DFT results

ZrO2(-111) (monoclinic, clean surface), surface Zr atom (bonded to 6 O, and to O of the adsorbate; 1.4 Å below the adsorbate-free surface's top heavy atom; one of 2 alike) beside reacted EtCOOH (split into C3H5O2 (on Zr) and H (on O)), coverage 0.75 per nm²
functional: r2SCAN+rVV10
remark: other products may be lower
shortest bond length Zr-O: 2.06 Å
longest bond length Zr-O: 2.22 Å
bond length Zr-O (to the adsorbate): 2.18 Å